Calculated properties

orthorhombic TiNbMo₁₄ (Cmmm, no. 65), v_{Mo}⁰ (site 1 of 6), 32-atom cell, μ_i = μ_i(pure element) | DFT-PBEsol | E_form 3.80 eV
orthorhombic SrCaGa₄O₈ (Imm2, no. 44), Oᵢ⁰, 28-atom cell, μ_i = μ_i(pure element) | r²SCAN+rVV10 (remark: doubtful: it includes the strain energy of another functional's geometry) | E_form 1.05 eV